First-principles data

Formula  System  Theory  Remark  Initial-state O 1s binding-energy shift (relative to its element's mean in the defect-free film) [eV]  Initial-state O 1s binding-energy shift (relative to the same atom without the defect) [eV]
amorphous-phase InGaZnO4  O atom (bonded to 3 Ga; 2.86 Å from the defect) at interstitial H (charge -1; as H on metal; nearest metals Zn at 1.7 Å, Ga at 1.7 Å, Zn at 2.7 Å, Ga at 3.2 Å and Ga at 3.2 Å)  r²SCAN  not checked against measurements; a learned potential made the glass; usually not the lowest form at this charge; without the cell's charged background, about 0.2 eV higher per unit of positive charge; with the core hole its sign may differ  0.04  -0.41